Calculations on the (110) surface of La2C3 (space group I-43d) with r²SCAN yield a surface energy per unit area of 0.82 J m⁻². With r2SCAN+rVV10, we obtain for a (100)-oriented orthorhombic MgCdAs$_{4}$ surface (space group F222, no. 22) a surface energy per unit area of 0.72 J m⁻².